At the HSEsol level, a sheet of 2H-WTe2 [P63/mmc] (3 layers) shows a theoretical Eg (direct) of 1.504 eV.